Sc3PtGa5 (space group P-62m, No. 189), neutral Pt on the Sc site, simulation box of 27 atoms
functional: MS-PBEl
density of states within about 0.4 eV of the Fermi level: 0.361 states/eV per atom